Task: estimate the r²SCAN+rVV10 result for LiYTeS (R3m).
Answer: average volume per atom 24.1 Å³ per atom

Task: estimate the r²SCAN+rVV10 result for InBi₂ (C2/m).
Answer: average volume per atom 31.5 Å³ per atom

Q: What does r2SCAN give for TaW₄C₅ (Amm2)?
A: The average volume per atom is 10.6 Å³ per atom.

Q: What does r2SCAN give for Y₃InN₄ (Pmn2₁)?
A: The average volume per atom is 14.9 Å³ per atom.

Task: estimate the r2SCAN result for Ba₄TiIr₂O₁₂ (R3̄m).
Answer: average volume per atom 15.1 Å³ per atom

Q: What does r2SCAN give for ThVN₃ (R3c)?
A: The average volume per atom is 11.9 Å³ per atom.

Q: What does r2SCAN give for NiPt₅In₂ (I4/mmm)?
A: The average volume per atom is 15.7 Å³ per atom.

Q: What does r²SCAN+rVV10 give for SrHgSn (P6₃mc)?
A: The average volume per atom is 28.5 Å³ per atom.

Q: What does r2SCAN give for Ti₂Co₁₂P₇ (P6̄)?
A: The average volume per atom is 11.1 Å³ per atom.

Q: What does r2SCAN give for PtGaAlO₅ (P1̄)?
A: The average volume per atom is 10.7 Å³ per atom.

Q: What does r²SCAN+U give for BaYNiO₄ (P2₁2₁2₁)?
A: The average volume per atom is 13.4 Å³ per atom.

Q: What does r²SCAN+rVV10 give for FeCN₃H₆S₂ (P1̄)?
A: The average volume per atom is 11.7 Å³ per atom.

Task: estimate the HSE06 result for Cu₃NiO₆ (C2/m).
Answer: average volume per atom 10.4 Å³ per atom

Q: What does r2SCAN give for RaBaCaIrO₆ (F4̄3m)?
A: The average volume per atom is 14.9 Å³ per atom.

Task: estimate the r²SCAN+rVV10 result for Rh₂OS₂ (P3₂21).
Answer: average volume per atom 13.7 Å³ per atom

Q: What does r2SCAN give for Cd₆BeCoCr₁₆S₃₂ (P3m1)?
A: The average volume per atom is 18.8 Å³ per atom.